Simulation summary

Within HSE06 on r2SCAN+rVV10 geometries, an isolated slab with 3 metal-atom layers built from bulk P42/nmc ZrO$_{2}$ in the (110) orientation (indexed on a 3.6 × 3.6 × 5.2 Å cell, bare) (remark: not checked against measurements; the film left that phase as it relaxed, and what it became depends on the search; the k-mesh can miss a band edge) is found to have a VBM depth below the mean vacuum level of the two faces of 8.23 eV, a depth of the conduction band minimum below the vacuum level, averaged over both faces of 2.96 eV and a theoretical bandgap energy (counting any surface states) of 5.26 eV.
a freestanding (-101)-oriented monoclinic Hf$_{0.5}$Zr$_{0.5}$O$_{2}$ (P21/c) thin film with a thickness of 8 cation layers (Hf and Zr in alternate planes, with 1 × (O replaced by 2 F) on each face per 35 Å² cell) was studied in one-shot HSE06 on r2SCAN+rVV10 orbitals and geometries (remark: this method missed its lab check; the k-mesh can miss a band edge), where its IE from the bulk valence band edge (two-face mean) equals 9.39 eV.
a freestanding (010)-oriented monoclinic HfO$_{2}$ (P21/c) thin film with a thickness of 6 cation layers (2×1 cell, bare) was studied in r2SCAN+rVV10 (remark: not checked against measurements; the k-mesh can miss a band edge), where its VBM depth below the mean vacuum level of the two faces equals 8.35 eV, its depth of the conduction band minimum below the vacuum level, averaged over both faces equals 3.96 eV and its theoretical bandgap energy (counting any surface states) equals 4.39 eV.
Within r2SCAN+rVV10, a self-supporting (101)-cut sheet of tetragonal anatase (I41/amd) TiO$_{2}$ made up of 4 layers of cations (2×1 cell, with 2 NH3 taken up on each face per 39 Å² cell) (remark: not checked against measurements; sensitive to the arrangement of H; the k-mesh can miss a band edge) is found to have a VBM depth below the mean vacuum level of the two faces of 4.69 eV, a depth of the conduction band minimum below the vacuum level, averaged over both faces of 2.04 eV and a theoretical bandgap energy (counting any surface states) of 2.65 eV.